Calculated properties

With r2SCAN, we obtain for HfNi2Pd [P4/mmm] an intraband plasma frequency of 2.55 eV, a square root of the mean-square Fermi velocity of 3.90 ×10⁵ m/s, a ρλ of 45.6 ×10⁻¹⁶ Ω m², a lowest plasma frequency ωp of 2.22 eV, a largest intraband plasma frequency of 2.70 eV and a resistivity × MFP along the best axis of 39.5 ×10⁻¹⁶ Ω m².

Calculations on CaCoGa2 [R-3m] with r2SCAN yield an intraband plasma frequency of 3.51 eV, a square root of the mean-square Fermi velocity of 5.13 ×10⁵ m/s, a ρλ of 22.9 ×10⁻¹⁶ Ω m², a lowest plasma frequency ωp of 1.25 eV, a largest intraband plasma frequency of 4.21 eV and a resistivity × MFP along the best axis of 16.2 ×10⁻¹⁶ Ω m².

Calculations on Ti4CP2 [Pbam] with r2SCAN yield an intraband plasma frequency of 2.17 eV, a square root of the mean-square Fermi velocity of 1.90 ×10⁵ m/s, a ρλ of 21.6 ×10⁻¹⁶ Ω m², a lowest plasma frequency ωp of 1.93 eV, a largest intraband plasma frequency of 2.39 eV and a resistivity × MFP along the best axis of 17.9 ×10⁻¹⁶ Ω m².

With r2SCAN, we obtain for YSc4Pd5 [P4/mmm] an intraband plasma frequency of 5.18 eV, a square root of the mean-square Fermi velocity of 5.89 ×10⁵ m/s, a ρλ of 11.3 ×10⁻¹⁶ Ω m², a lowest plasma frequency ωp of 3.18 eV, a largest intraband plasma frequency of 5.93 eV and a resistivity × MFP along the best axis of 8.82 ×10⁻¹⁶ Ω m².

Calculations on CaLaCo2 [Amm2] with r2SCAN yield an intraband plasma frequency of 1.55 eV, a square root of the mean-square Fermi velocity of 2.23 ×10⁵ m/s, a ρλ of 49.3 ×10⁻¹⁶ Ω m², a lowest plasma frequency ωp of 1.28 eV, a largest intraband plasma frequency of 1.69 eV and a resistivity × MFP along the best axis of 40.6 ×10⁻¹⁶ Ω m².

Calculations on Nb2RuIr [P4/mmm] with r2SCAN yield an intraband plasma frequency of 7.12 eV, a square root of the mean-square Fermi velocity of 5.55 ×10⁵ m/s, a ρλ of 5.68 ×10⁻¹⁶ Ω m², a lowest plasma frequency ωp of 7.00 eV, a largest intraband plasma frequency of 7.36 eV and a resistivity × MFP along the best axis of 5.52 ×10⁻¹⁶ Ω m².

Calculations on eta-carbide Mo3Co3C with r2SCAN yield an intraband plasma frequency of 2.37 eV, a square root of the mean-square Fermi velocity of 1.72 ×10⁵ m/s, a ρλ of 17.8 ×10⁻¹⁶ Ω m² and a current spin polarization of 25 %.

Calculations on MnFe5Ge3 [P-31m] with r2SCAN yield an intraband plasma frequency of 2.90 eV, a square root of the mean-square Fermi velocity of 2.56 ×10⁵ m/s, a ρλ of 17.3 ×10⁻¹⁶ Ω m², a lowest plasma frequency ωp of 2.80 eV, a largest intraband plasma frequency of 3.08 eV and a resistivity × MFP along the best axis of 15.9 ×10⁻¹⁶ Ω m².

Calculations on Pd3Al7 [Im-3m] with r2SCAN yield an intraband plasma frequency of 4.55 eV, a square root of the mean-square Fermi velocity of 7.10 ×10⁵ m/s and a ρλ of 18.3 ×10⁻¹⁶ Ω m².

Calculations on La2CuZnAl6 [P4mm] with r2SCAN yield an intraband plasma frequency of 3.29 eV, a square root of the mean-square Fermi velocity of 6.42 ×10⁵ m/s, a ρλ of 32.8 ×10⁻¹⁶ Ω m², a lowest plasma frequency ωp of 2.18 eV, a largest intraband plasma frequency of 3.73 eV and a resistivity × MFP along the best axis of 27.1 ×10⁻¹⁶ Ω m².

With r2SCAN, we obtain for Ag3ZrF8 [Pm-3m] an intraband plasma frequency of 0.90 eV, a square root of the mean-square Fermi velocity of 0.79 ×10⁵ m/s, a ρλ of 51.9 ×10⁻¹⁶ Ω m² and a current spin polarization of -100 %.

With r2SCAN, we obtain for SrIr2Ga9 [P6/mmm] an intraband plasma frequency of 3.21 eV, a square root of the mean-square Fermi velocity of 7.23 ×10⁵ m/s, a ρλ of 35.0 ×10⁻¹⁶ Ω m², a lowest plasma frequency ωp of 3.03 eV, a largest intraband plasma frequency of 3.54 eV and a resistivity × MFP along the best axis of 29.4 ×10⁻¹⁶ Ω m².

With r2SCAN, we obtain for HfPo [P63/mmc] an intraband plasma frequency of 2.96 eV, a square root of the mean-square Fermi velocity of 5.61 ×10⁵ m/s, a ρλ of 32.9 ×10⁻¹⁶ Ω m², a lowest plasma frequency ωp of 2.85 eV, a largest intraband plasma frequency of 3.17 eV and a resistivity × MFP along the best axis of 32.0 ×10⁻¹⁶ Ω m².

With r2SCAN+rVV10, we obtain for Rb4U3PuSe8 [R-3m] an intraband plasma frequency of 0.42 eV, a square root of the mean-square Fermi velocity of 1.26 ×10⁵ m/s, a ρλ of 424 ×10⁻¹⁶ Ω m², a lowest plasma frequency ωp of 0.05 eV, a largest intraband plasma frequency of 0.52 eV and a resistivity × MFP along the best axis of 284 ×10⁻¹⁶ Ω m².

Calculations on BaRu2O8 [C2/m] with r2SCAN yield an intraband plasma frequency of 0.83 eV, a square root of the mean-square Fermi velocity of 0.92 ×10⁵ m/s, a ρλ of 71.8 ×10⁻¹⁶ Ω m², a lowest plasma frequency ωp of 0.48 eV, a largest intraband plasma frequency of 1.07 eV and a resistivity × MFP along the best axis of 45.3 ×10⁻¹⁶ Ω m².

Calculations on Y2NiIr [Fm-3m] with r2SCAN yield an intraband plasma frequency of 5.43 eV, a square root of the mean-square Fermi velocity of 6.37 ×10⁵ m/s and a ρλ of 10.9 ×10⁻¹⁶ Ω m².